Calculated properties

crystal  symmetry  method  result
La3Rh4Bi2Sb2  P-3m1  r2SCAN meta-GGA  number of 6s electrons per bismuth atom in filled states 1.7; occupied Bi 6s band center relative to the Fermi level -11.28 eV; number of 6p electrons per bismuth atom in filled states 3.1; occupied Bi 6p band center relative to the Fermi level -3.27 eV; number of 5s electrons per antimony atom in filled states 1.5; occupied Sb 5s band center relative to the Fermi level -9.53 eV
Rb5Pu3O12  P-62m  r2SCAN meta-GGA  plutonium site moment 1.63 μ_B
Cu5Au2Si  I4/mmm  r2SCAN meta-GGA  nearest-neighbour spacing d(Cu–Cu) 2.46 Å; closest Cu–Si contact distance 2.46 Å; closest Cu–Au contact distance 2.69 Å
KAlTi2O6  C2/c  r2SCAN meta-GGA  r2SCAN band gap without spin-orbit coupling 3.84 eV
KTlWF6  P-31c  r²SCAN+U shifted to the HSE06 gap  static refractive index n(0) 1.59; electronic dielectric constant 2.54; RI at 589 nm 1.63; birefringence Δn at long wavelengths 0.012; optical anisotropy Δn (589 nm) 0.012; photon energy at which the direct absorption coefficient reaches 1 μm⁻¹ 3.22 eV
LaPdPtIn2  P4/nmm  r2SCAN meta-GGA  interband part of Im ε(ω) at a photon energy of 3 eV 9.1; interband part of Im ε(ω) at a photon energy of 5 eV 5.9
Pd3Cu  I4/mmm  r2SCAN meta-GGA  relative change in magnetic moment per unit volumetric strain, (dM/M)/(dV/V) 1.53; B 178 GPa
MgMoF5  P21/c  r²SCAN+U  principal EFG component V_zz at the Mg site 2.16 ×10²¹ V/m²; asymmetry parameter of the electric field gradient at Mg 0.87; modulus of the magnesium nuclear quadrupole coupling e²Qq/h 10.4 MHz; highest Mg NQR frequency 2.81 MHz; principal EFG component V_zz at the Mo site 8.42 ×10²¹ V/m²; asymmetry parameter of the electric field gradient at Mo 0.21